{"compound": "the reaction CH2CHCHC* → CHCHCHC* + H* on Al/Sc-terminated Al3Sc(111)", "method": "harmonic transition-state theory on RPBE//rev-vdW-DF2", "log10 of the forward rate coefficient in s⁻¹ at 200 °C": 4.6, "log10 of the forward rate coefficient in s⁻¹ at 300 °C": 6.1, "log10 of the forward rate coefficient in s⁻¹ at 400 °C": 7.1, "log10(k_rev/s⁻¹) at 300 °C, per site at unit coverages": 3.3}
{"compound": "clean molybdenum (110) surface", "system": "reaction HfCl4 → HfCl3* + Cl* at a full inhibitor layer of butanethiol (bound by BuSH → C4H9S* + ½ H2; 5.9 per nm²), 1.54 nm² cell", "method": "optB88-vdW//r2SCAN+rVV10", "remark": "not checked against measurements; the inhibitors move aside, over an unknown barrier; the top may be a constrained point on the way into the layer", "ΔE_TS (vs. separated reactants) [eV]": 2.97, "ΔE_TS, inhibited minus uninhibited surface, each at its best site [eV]": 5.72}
{"compound": "Si–Si cleavage step in silicon wet etching by aqueous HF2⁻ with NH4⁺ (cluster model Si(OH)3-SiH3)", "system": "3 further explicit waters, etchant at 1 mol/L, its parts already together, associative path", "method": "PBE0-D3(BJ)/SMD//B3LYP-D4", "remark": "this method missed its lab check; the change with temperature is unreliable", "log10 of the Eyring rate constant per bond (s⁻¹) at 80 °C and 1 M preassociated etchant": -0.8}
{"compound": "clean tungsten (110) surface", "system": "reaction MoCl5 → MoCl4* + Cl* at a full inhibitor layer of trimethylamine (bound by NMe3 → C3H8N* + ½ H2; 3.4 per nm²), less one molecule per cell,, 1.48 nm² cell, gas at 10 Pa", "method": "transition-state theory on rev-vdW-DF2//r2SCAN+rVV10", "remark": "not checked against measurements; an unconfirmed saddle; other bonds change too; with estimated vibrations", "log10 of the back-reaction rate constant in s⁻¹ at 400 °C": 3.9}
{"compound": "F-atom loss on electron ionization of gaseous CF2ClI (products: CFClI⁺ + F + 2 e⁻)", "method": "CCSD(T)//ωB97X-D3(BJ)", "thermochemical threshold at 0 K [eV]": 12.67}
{"compound": "gaseous MoF5(SMe)⁻", "system": "doublet, anion of: pentafluoro(methanethiolato)molybdenum", "method": "ωB97X-D3(BJ)", "maximum Hirshfeld net spin (α − β) at any one fluorine centre": 0.05, "Hirshfeld spin population on the methanethiolato ligand": 0.01}
{"compound": "alpha-Al2O3", "space_group": "R-3c", "system": "N on O's site, charge 0, spin 1/2, about C2 symmetry, nucleus: O with 4 Al at 1.86 to 2.02 Å, 2.69 Å from the atom with the most spin, mean of 2 alike", "method": "r2SCAN on HSE06 geometries", "C_Q(¹⁷O) [MHz]": 2.30, "Voronoi spin population of the atom [electrons]": 0.042}
{"compound": "quartz-type germanium dioxide", "system": "substitutional fluorine impurity at the oxygen site, in the growth that favours it most, with chemical potentials relative to the elements of -3.29 eV for F and -2.64 eV for O", "method": "r2SCAN with HSE06 band edges", "remark": "not checked against measurements", "formation energy (charge +1, Fermi level at VBM) [eV]": -2.65, "formation energy (charge 0, Fermi level at VBM) [eV]": 1.86, "formation energy (charge -1, Fermi level at VBM) [eV]": 5.50, "defect formation energy at mid-gap [eV]": 0.09}
{"compound": "carbon", "space_group": "Fd-3m", "system": "substitutional arsenic impurity, in its lowest form at each charge", "method": "DD-r2SCAN", "relaxation volume of the defect with charge +1, electron chemical potential at the VBM [Å³]": 10.9, "relaxation volume for q = +1, E_F at the CBM [Å³]": 11.8, "dΔE_f/dε for (001) in-plane biaxial strain (positive in tension), q = +1, ε_F = 0 at the VBM [meV/%]": -569, "strain derivative of the defect formation energy under uniaxial tension along [110], charge state +1, Fermi level at the VBM [meV/%]": -282}
{"compound": "an N vacancy near the interface of Si3N4 on Si(111)", "system": "4.2 Å into the amorphous Si3N4 from interface 2, at a site bonded to 3 Si", "method": "hybrid DFT (HSE06)", "remark": "one site in one model; shallow levels aren't counted; includes a wider rearrangement of the stack", "stable charge state at the Si VBM [e]": 1, "equilibrium charge state at E_F = E_C in Si [e]": 0.00}
{"compound": "CCHCHCHCCHC* dissociation into CHCCHCHCHC* and C* on Rh(211)", "method": "optB88-vdW//rev-vdW-DF2", "remark": "the same calculation in rev-vdW-DF2 missed its lab check", "forward barrier E_a,fwd, referenced to the adsorbed reactant [eV]": 1.24}
{"compound": "zincblende Si0.5Ge0.5", "system": "vacancy–boron defect pair (V_Si–B_Ge), an ordered alloy, in its lowest form at each charge", "method": "DFT (r2SCAN)", "remark": "the spin is unsure; not checked against measurements", "relaxation volume of the defect with charge -1, electron chemical potential at the VBM [Å³]": -23.1, "relaxation volume for q = -1, E_F at the CBM [Å³]": -20.3, "dΔE_f/dε for (001) in-plane biaxial strain (positive in tension), q = -1, ε_F = 0 at the VBM [meV/%]": 158, "strain sensitivity of the defect formation energy under [110] uniaxial tensile stress, signed minimum over orientations (q = -1, Fermi level at VBM) [meV/%]": 53, "maximum strain derivative of the defect formation energy over orientations, uniaxial tension along [110], charge state -1, Fermi level at the VBM [meV/%]": 100}